Calculated properties

a rutile cell of 16 TiO2 formula units with 2 Ti replaced with Al and 1 O atom removed (lowest arrangement found, (110) film strained 50% of the way to the lattice of IrO2, space group Cm) was studied in DD-PBE0 on r²SCAN+rVV10 geometries (remark: not checked against measurements; the rutile cell can't hold a distortion that may lower it; for one orientation of the dopants), where its theoretical electronic band gap equals 3.38 eV.
Within RPBE ΔSCF on r²SCAN+rVV10 geometries, an O atom (in CH2O; bonded to C, and to 2 Mo of the surface) of the adsorbed product of the step OMe* → H2C=O* + H* (earlier: OMe is adsorbed alone) on adsorbate-free Mo (110) facet (surface concentration Γ = 0.89 nm⁻²) (remark: not checked against measurements; the product may have lower forms) is found to have a core-level O 1s binding-energy shift (relative to O bonded to H and C in gaseous MeOH, after adding the adsorbate-free surface's work function) of -3.38 eV.
S dopant on the O sublattice at the (21-30)-plane 180° domain wall in wurtzite ZnO (stepped IDB* (a kink each 2½ cells), propagating through movement of those kinks, net defect charge 0, one defect in each 89 Å² of wall) was studied in PBEsol on r²SCAN+rVV10 geometries (remark: not checked against measurements), where its barrier to the wall stepping through the defect in the more favorable direction equals 0.386 eV, its ΔE‡ of the domain-wall step through the defect, harder direction equals 0.390 eV, its overall DW propagation barrier across the defect site (easier direction) equals 0.525 eV, its maximum cumulative energy rise as the domain wall passes the defect, harder direction equals 0.539 eV and its total barrier to moving the same area of domain wall with no defect present equals 0.482 eV.
Ru(C2H5)(CO)(ads) → Ru(C2H5)(ads) + CO(ads) on Ru(10-11) was studied in rev-vdW-DF2 (remark: this method missed its lab check), where its forward barrier E_a,fwd, referenced to the adsorbed reactant equals 0.07 eV.
Within r²SCAN on r²SCAN+rVV10 geometries, an unsupported 6-cation-layer (010) slab cleaved from ferroelectric o-ZrO2 (Pca21) (polar c axis, coverage of 1 HCl per 27 Å² on each face) (remark: not checked against measurements; sensitive to the arrangement of H) is found to have a magnitude of the vacuum potential step across the slab of 0.00 eV.
P42/nmc ZrO2 containing 12.5 cation% V and compensating cation vacancies on 3.12% of the cation sites (no applied stress, one SQS realization with cell contents Zr27V4O64) was studied in r²SCAN+rVV10 (remark: not checked against measurements; the tetragonal cell is distorted, and is tetragonal only on average), where its shortest pseudocubic lattice parameter equals 5.067 Å, its intermediate-length cell edge in the pseudocubic setting equals 5.068 Å and its largest of the three pseudocubic cell lengths equals 5.257 Å.
single potassium atom on free-standing graphene with a divacancy whose 4 rim atoms alternate N, O, N, ... (adsorption geometry, 70-atom sheet under periodic boundary conditions) was studied in r²SCAN+rVV10, where its work function of the atom-bearing side equals 2.93 eV.
Within RPBE ΔSCF on r²SCAN+rVV10 geometries, a surface Ru atom (bonded to 6 Al and 4 Ru, and to N of the adsorbate; 0.1 Å above the adsorbate-free surface's top heavy atom; one of 2 alike) beside intact adsorbed benzotriazole on bare RuAl(110) (coverage 1.00 per nm²) (remark: its lab check passed, but had no case like this) is found to have an E_B(Ru 3d5/2) − E_B(substrate Ru 3d5/2) of 0.15 eV.
V3B4 (Immm, No. 71) was studied in optB88-vdW//rev-vdW-DF2 (remark: not checked against measurements), where its harmonic ΔG of formation at 200 °C equals -0.762 eV per atom, its harmonic ΔG of formation at 300 °C equals -0.756 eV per atom and its harmonic ΔG of formation at 400 °C equals -0.751 eV per atom.
the reaction Co(CH3NC(CH3)NCH2)* → Co* + CH3NC(CH3)NCH2* on Co/Si-terminated CoSi(100) precovered with 6.8 SiCl per nm² (surface cell area 1.17 nm²) was studied in RPBE//rev-vdW-DF2 (remark: the layer rearranges into a higher form than its reference, and a lower one may exist; an adsorbed state may be short-lived; the layer has a lower arrangement that the search missed; the saddle has no imaginary mode on a rigid slab; the layer rearranges into a lower form than its reference), where its E_a of the reverse step, with the products adsorbed apart as the reference equals 0.77 eV.
the reaction NH3* → NH2* + H* on Ir(111) precovered with 3.1 acac per nm² (1.61 nm² cell, acac: acetylacetonate) was studied in harmonic transition-state theory on RPBE//rev-vdW-DF2 (remark: the layer rearranges into a lower form than its reference; the layer has a lower arrangement that the search missed; the search may have missed a lower arrangement of the layer), where its log10 of the backward rate constant in site⁻¹ s⁻¹ at 300 °C and unit coverages equals 8.6.
A Zn atom (bonded to 4 O; 3.54 Å from the defect) at interstitial H (charge +1; as a hydroxyl; nearest metals Zn at 2.3 Å, Zn at 2.4 Å, Zn at 2.5 Å, Zn at 2.6 Å and Zn at 2.7 Å) in a-In-Zn-O (cation ratio In:Zn = 1:3) was studied in LAK on r²SCAN geometries (remark: such values missed their lab check; a learned potential made the glass; the sign means little, as η is near 1), where its ⁶⁷Zn NQCC (C_Q) equals 18.9 MHz.